Calculated properties

At the TASK level, rhombohedral CdPb2Zn2Se5 [R3m] shows an orientationally averaged effective hole mass (harmonic average) of 0.653 m₀.
According to PBEsol, trigonal BaSr2HfSn2O9 [P3m1] (remark: doubtful) has an orientationally averaged effective hole mass (harmonic average) of 1.127 m₀.
According to r²SCAN-L, AuRhS2 [R-3m] has an orientationally averaged effective hole mass (harmonic average) of 0.941 m₀.
According to rVV10, tetragonal RbGaTe2 [I4/mcm] has an orientationally averaged effective hole mass (harmonic average) of 0.658 m₀.